First-principles data

crystal; symmetry; method; result
TiCo; Pnma; r²SCAN; "unit-cell parameter a 5.223 Å; unit cell dimension b 4.090 Å; cell parameter along the c axis 4.863 Å; mass density 6.829 g/cm3; avg. NN distance rNN 2.372 Å"
Co2NiGeSi2; P4/mmm; PBEsol; "unit-cell parameter a 2.757 Å; cell parameter along the c axis 8.798 Å; mass density 7.580 g/cm3; avg. NN distance rNN 2.393 Å"